Computed values

freestanding (111)-oriented nonpolar Pbcn ZrO2 thin film with a thickness of 3 cation layers, indices defined for lattice constants 5.0, 5.6, 5.2 Å, nothing adsorbed by r²SCAN+rVV10 (remark: not checked against measurements; the Pbcn crystal isn't quite a minimum; it may have no barrier to the lower form; only metastable) => mean bond length of O bound to 2 cations (at the face with the higher vacuum level) 1.99 Å, mean Bader charge of O bound to 2 cations (at the face with the higher vacuum level) -1.26 e, mean bond length of O bound to 3 cations (at the face with the higher vacuum level) 2.13 Å, mean Bader charge of O bound to 3 cations (at the face with the higher vacuum level) -1.36 e
unsupported (100) nanosheet comprising 6 cationic layers of antipolar Pbca-HfO2, indexed using lattice parameters 10.0, 5.2 and 5.0 Å, applied biaxial strain of -3%, nothing adsorbed by r²SCAN+rVV10 (remark: not checked against measurements; it may have no barrier to the lower form; only metastable) => mean bond length of O bound to 2 cations (at the face with the lower vacuum level) 2.01 Å, mean Bader charge of O bound to 2 cations (at the face with the lower vacuum level) -1.27 e, mean bond length of O bound to 3 cations (at the face with the lower vacuum level) 2.07 Å, mean Bader charge of O bound to 3 cations (at the face with the lower vacuum level) -1.30 e, mean bond length of O bound to 4 cations (at the face with the lower vacuum level) 2.18 Å, mean Bader charge of O bound to 4 cations (at the face with the lower vacuum level) -1.33 e